When a neutral Hf vacancy in Sr2HfAlO6 (Fm-3m) (40-atom cell, from the pure elements) is calculated with r2SCAN-L (remark: doubtful: it includes the strain energy of another functional's geometry), the formation energy E_f is 17.14 eV.